[r2SCAN+rVV10] 1T-SnSe₂ [P-3m1, trigonal]: ΔHf = -0.4 eV/atom; vs experiment: formation enthalpy = -121.34 kJ/mol
[r²SCAN] V₂Ba₂TlCsO₈ [P3, trigonal]: ΔHf = -2.7 eV/atom
[HSE06] Ga₂HgSiP₄ [I-42m, tetragonal]: ΔHf = -0.3 eV/atom
[r²SCAN] Cu12Al17 [I-43m]: ΔHf = -0.1 eV/atom
[r2SCAN+rVV10] Pt2GeTe [Pmc21]: ΔHf = -0.3 eV/atom
[r2SCAN+D4] GaLi₃F₆ [P2₁/c, monoclinic]: ΔHf = -3.1 eV/atom
[r²SCAN] CuNiVO4 [Cmcm]: ΔHf = -1.7 eV/atom
[HSEsol] Cd₃MgSi₄P₈ [C2, monoclinic]: ΔHf = -0.3 eV/atom
[r²SCAN] AlScLa₂O₆ [R-3, rhombohedral]: ΔHf = -3.7 eV/atom
[r2SCAN+rVV10] InSr₃As₃ [Pnma, orthorhombic]: ΔHf = -1.2 eV/atom
[r2SCAN+U] V₂HfSrO₈ [C2/c, monoclinic]: ΔHf = -3.0 eV/atom
[r²SCAN] Zn₃Si₂O₇ [C222₁, orthorhombic]: ΔHf = -2.3 eV/atom
[r²SCAN] ZnCu₅Ge₆O₁₈ [P2/m, monoclinic]: ΔHf = -1.4 eV/atom
[r2SCAN+U] MnNiMgF₆ [P-42₁m, tetragonal]: ΔHf = -3.0 eV/atom
[HSEsol] GaHg₂SCl₂ [C2/m, monoclinic]: ΔHf = -0.7 eV/atom
[HSE06+D3] SbICl₂ [P2₁/m, monoclinic]: ΔHf = -0.8 eV/atom